DFT results

| crystal | space group | system | method | remark | computed VBM–CBM gap [eV] |
|---|---|---|---|---|---|
| Hg2Zn3Se4Te | Imm2 | (010) facet, 4.2 Å film | HSE06 | - | 1.76 |
| EuGa4 | I4/mmm | (100) facet, 8.6 Å film | PBEsol | - | 0.00 |
| YRu2CP | Cmcm | (100) facet, 3.7 Å film | SOGGA | - | 0.00 |
| Cu2CdIn2Se5 | Cm | (010) facet, 8.3 Å film | WC | - | 0.58 |
| Mn2AlO6 | P-31m | (10-10) surface, 16.3 Å film | HSE06 | doubtful | 0.45 |
| HfCoSi | Pnma | (001) surface, 10.5 Å film | HISS | - | 0.00 |
| Mg2YAu2 | I4/mmm | (100) facet, 8.1 Å film | HSE06 | - | 0.00 |
| Ti2TaSn | P4/mmm | (110) surface, 7.2 Å film | PBEsol | - | 0.00 |
| K2HF | R-3m | - | HSE06 | - | 4.68 |
| calcium metagermanate perovskite | Pnma | (001) facet, 5.3 Å film | HSE06 | - | 4.06 |
| orthorhombic nickel germanide | Pnma | (110) facet, 8.7 Å film | r2SCAN | - | 0.00 |
| FeCo5 | Cmmm | - | HSE06 | - | 0.00 |
| Y5AuTe4 | I4/m | - | HSEsol | - | 0.00 |
| Ag2Sn | - | slab model of the (100) surface, about 7 Å thick | LDA | - | 0.00 |
| TiNi6Ge6 | P6/mmm | (10-11) facet, 7.5 Å film | r2SCAN | - | 0.00 |
| NiAuSn3 | P21/c | (110) facet, 9.2 Å film | HISS | - | 0.00 |